Simulation summary

[r²SCAN+rVV10 on r²SCAN geometries] rhodium metal (Rh) in Fm3̄m, cleavage along a (111) plane doped with Fe at Rh sites, Fe coverage 4.0 atoms nm⁻² or 1 per 4 primitive 1×1 cells, no net cell charge, cleavage through a 2.19 Å interlayer gap (remark: the same calculation in r2SCAN missed its lab check; r2SCAN probably overstates the clean faces' magnetism): relaxed ΔW_sep per Fe atom (bulk-to-surface E_seg, negative if embrittling) = -0.04 eV, relative change in relaxed W_sep vs. the pure crystal = -0.5 %